Computed values

HSE06 hybrid DFT run on (11-20)-oriented rhombohedral SrMnF6 surface (space group R-3m), film 7.1 angstroms in thickness finished: mean NN distance = 1.894 Å, slab thickness d between the centres of the outermost atoms = 6.181 Å, smallest interatomic separation = 1.764 Å
HSE06 hybrid DFT run on (11-20)-oriented rhombohedral SrNbO3 surface (space group R-3c), film 8.5 angstroms in thickness finished: workfunction = 2.6 eV
r2SCAN+SOC run on Pt4Cu5 (space group I4/mmm), (001) surface, 5.7 Å film finished: DOS within ~0.2 eV of EF = 0.884 states/eV per atom
HSE06+D3(BJ) run on 6R-TaSe2, As_Se (site 1 of 4), 1/16 substitution (remark: doubtful: the cells may differ in a second way, such as a distortion that only some of them made, so their differences needn't come from the stated change) finished: DOS within ~0.4 eV of EF = 0.388 states/eV per atom
PET-OMAD-S (machine-learned potential) run on (100)-oriented tetragonal Sc2MoGa5 surface (space group I4mm), film 15.3 angstroms in thickness finished: γ_surf = 1.4 J/m^2
r2SCAN+D3(BJ)-ATM run on TlSe-type InGaSe2 finished: calculated electronic band gap = 0.0 eV
DFT (PBEsol) run on orthorhombic Ra2PdO3 (space group Immm) finished: volume = 18 A^3/atom
HISS+SOC run on K2CdGeSe4, (100) film, approximately 8 Å thick, indexed in the unit cell of the ordered structure finished: calculated lowest direct band-gap energy E_dir = 2.852 eV
WC run on Pb4MgSe3S2 (space group P1) (remark: doubtful: it includes the strain energy of another functional's geometry) finished: mixing energy relative to Pb4MgS5 and Pb4MgSe5 in the I4 structure = 3.901 meV atom⁻¹
OFR2 run on orthorhombic Nb2MoVS8 (space group Pmm2), neutral Va_S (next to 1 Mo and 2 Nb), 24-atom simulation cell, with respect to the elemental phases (remark: doubtful: it includes the strain energy of another functional's geometry) finished: defect formation energy = 3.0 eV
r2SCAN+rVV10 run on hexagonal GeO2, Ni_Ge, 1/9 substitution finished: M_tot per cell = 4 Bohr magnetons, highest spin magnetic moment among all atomic sites = 2.094 Bohr magnetons
BEEF-vdW run on tetragonal Pu3Si2 (space group P4/mbm) finished: DOS within ~0.4 eV of EF = 2.817 states/eV per atom, DOS spin polarization near EF = 79.00 %, highest spin magnetic moment among all atomic sites = 5.457 Bohr magnetons
HSE06 hybrid DFT run on monoclinic Tl2Cu2ZrS4 (space group C2/m) finished: smallest interatomic separation = 2.308 Å
r2SCAN+SOC run on hexagonal La2Ni2GeAs (space group P-6m2), Ce_La, 1/8 substitution finished: DOS within ~0.4 eV of EF = 0.861 states/eV per atom
r2SCAN+rVV10 run on cubic TaRhNi4 (space group F-43m) finished: DOS within ~0.4 eV of EF = 1.029 states/eV per atom
rVV10 run on In3Se4 (space group R-3m), Ir substituting for In (6-fold site), 1 in 12 finished: DOS within ~0.4 eV of EF = 0.254 states/eV per atom
r2SCAN meta-GGA run on (11-20)-oriented rhombohedral Hg3ZnTe4 surface (space group R3m), film 9.1 angstroms in thickness finished: γ_surf = 0.1 J/m^2
HSE06 hybrid DFT run on orthorhombic Ta3Ir5 (space group Cmmm) finished: DOS within ~0.4 eV of EF = 0.511 states/eV per atom
DFT (PBEsol) run on (11-20)-oriented trigonal PtSeTe surface (space group P3m1), film 5.9 angstroms in thickness finished: workfunction = 5.1 eV
r2SCAN+SOC run on Ba3Ga2 (space group C2/c), (110) surface, 6.1 Å film finished: workfunction = 2.2 eV
DFT (PBEsol) run on Pt2PdTe6, (11-20) film, about 10 Å thick ({10-10} on the underlying hexagonal axes), with Se for the outermost Te finished: workfunction = 5.3 eV
MS1 run on PtCu2, (001) film, about 11 Å thick, with Ni for the outermost Cu finished: DOS within ~0.2 eV of EF = 0.683 states/eV per atom, DOS spin polarization near EF = -45.27 %, highest spin magnetic moment among all atomic sites = 1.329 Bohr magnetons
HSE06+D3(BJ) run on monoclinic InGa5Se2S4 (space group Cm) finished: calculated maximum gap around the Fermi energy = 2.044 eV, calculated E_gap (HOMO-LUMO) = 2.044 eV
r2SCAN meta-GGA run on (10-10)-oriented hexagonal Mg3Ir2CuIn3 surface (space group P-62m), film 19.8 angstroms in thickness finished: γ_surf = 1.3 J/m^2
DFT-LDA run on (110)-oriented cubic CoNiAs surface (space group F-43m), film 3.8 angstroms in thickness finished: workfunction = 5.0 eV
r2SCAN meta-GGA run on orthorhombic LaCuHf2N4 (space group Cmcm) finished: elastic Debye temperature θD = 489.0 K
TM run on La2Ag3InAl4 (space group P-4m2), neutral Ag vacancy (5-fold site), 30-atom cell finished: DOS within ~0.4 eV of EF = 0.509 states/eV per atom
r2SCAN+SOC run on (100)-oriented monoclinic Cu5Ge surface (space group C2/m), film 11.4 angstroms in thickness finished: DOS within ~0.2 eV of EF = 0.298 states/eV per atom
DFT-LDA run on rhombohedral LaHCl2 (space group R3m), neutral La_i, calculated in a cell of 28 atoms finished: M_tot per cell = 3.002 Bohr magnetons, highest spin magnetic moment among all atomic sites = 0.638 Bohr magnetons
PBEsol+U+SOC run on monoclinic NdH2O2Cl (space group P21/m) finished: magnetic moment per atom = 0.5 μB per atom
MS-B86bl run on trigonal HfSnSe2Te2 (space group P-3m1) finished: DOS within ~0.4 eV of EF = 0.169 states/eV per atom
rVV10 run on trigonal Sn4PtS8Se2 (space group P3m1) finished: bulk modulus = 39 GPa